At the EAM (force field) level, monoclinic Mo10W (space group C2/m) shows a lowest optical phonon frequency at Γ (imaginary shown as negative) of 89.21 cm-1.
According to r²SCAN, tetragonal InGaRu4Sc2 (space group P4/mmm) has a lattice parameter along the a axis of 4.464 angstrom, a lattice constant c of 6.293 angstrom, a volumetric mass density of 8.986 g/cm³, an average nearest-neighbor distance of 2.705 angstrom and a mean bond length at the In site for 8-fold coordination of 2.787 angstrom.
According to r²SCAN, monoclinic ordered Si0.5Ge0.3Sn0.2 (space group Cm) (remark: doubtful: the gap is so narrow that the bands may be inverted) has a directionally averaged hole effective mass (harmonic mean) of 0.145 m_e.
At the r²SCAN+rVV10 level, tetragonal Al4CuCo3(110) (space group P4/mmm) (8.0-Å-thick slab) shows an E_surf of 2.38 J m⁻².